Computed values

HSE run on monoclinic zirconium dioxide, defect pair of substitutional fluorine on the oxygen site and substitutional gallium on the zirconium site (F_{O}–Ga_{Zr}) (remark: shallow levels aren't counted) finished: lowest stable charge = -2 e
HSE run on hexagonal gallium nitride, defect pair of substitutional phosphorus on the nitrogen site and a gallium vacancy (P_{N}–V_{Ga}) (remark: P_N–v_Ga can rearrange into a lower defect; shallow levels aren't counted) finished: lowest stable charge = -3 e
HSE run on zinc-blende gallium arsenide in No. 216, defect pair of substitutional magnesium on the gallium site and substitutional zinc on the gallium site (Mg_{Ga}–Zn_{Ga}) (remark: shallow levels aren't counted) finished: lowest stable charge = -2 e
HSE run on alpha-aluminum oxide, substitutional gallium on the aluminum site (Ga_{Al}) (remark: some electrons of Ga_Al(-2) may be the host's own; shallow levels aren't counted) finished: lowest stable charge = -2 e
HSE run on monoclinic hafnia in No. 14, defect pair of substitutional silicon on the hafnium site and interstitial oxygen (Si_{Hf}–Oᵢ) (remark: some electrons of Si_Hf–O_i(-4) may be the host's own; Si_Hf–O_i(-4) may not be converged; shallow levels aren't counted) finished: lowest stable charge = -4 e
HSE run on monoclinic ordered Hf₀.₅Zr₀.₅O₂ in No. 7, defect pair of substitutional magnesium on the hafnium site and substitutional tungsten on the hafnium site (Mg_{Hf}–W_{Hf}), atomically ordered alloy (remark: some electrons of Mg_Hf–W_Hf(-6) may be the host's own; Mg_Hf–W_Hf(-6) may not be converged; shallow levels aren't counted) finished: lowest stable charge = -6 e
HSE run on HfSiO4 in I41/amd, N on O's site next to Y on Hf's site (remark: shallow levels aren't counted) finished: lowest stable charge = -2 e
HSE run on α-quartz SiO2 in P3221, S on O's site next to interstitial K (remark: the host may rearrange around S_O–K_i(-1); shallow levels aren't counted) finished: lowest stable charge = -1 e
HSE run on α-quartz germania in No. 152, defect pair of substitutional nitrogen on the oxygen site and substitutional yttrium on the germanium site (N_{O}–Y_{Ge}) (remark: N_O–Y_Ge can rearrange into a lower defect; shallow levels aren't counted) finished: lowest stable charge = -2 e
HSE run on Cu2O in Pn-3m, Na on Cu's site next to interstitial H (remark: Na_Cu–H_i(-1) is lower with its parts further apart; shallow levels aren't counted) finished: lowest stable charge = -1 e
HSE run on 4H-silicon carbide in No. 186, defect pair of substitutional phosphorus on the carbon site and a silicon vacancy (P_{C}–V_{Si}) (remark: P_C–v_Si can rearrange into a lower defect; shallow levels aren't counted) finished: lowest stable charge = -3 e
HSE run on hexagonal lanthana in No. 164, defect pair of substitutional nitrogen on the oxygen site and substitutional strontium on the lanthanum site (N_{O}–Sr_{La}) (remark: shallow levels aren't counted) finished: lowest stable charge = -2 e